{"compound": "AuAlTi₂O₆", "space_group": "Pmm2", "system": "pressurized to 5 GPa", "method": "DFT-PBEsol", "remark": "doubtful", "hole conductivity effective mass (directional harmonic mean) [mₑ]": 3.399}
{"compound": "Cu₂AlGaO₄", "space_group": "Imm2", "system": "biaxially strained by +1% in the (001) plane", "method": "DFT (LDA)", "remark": "doubtful", "hole conductivity effective mass (directional harmonic mean) [mₑ]": 6.308}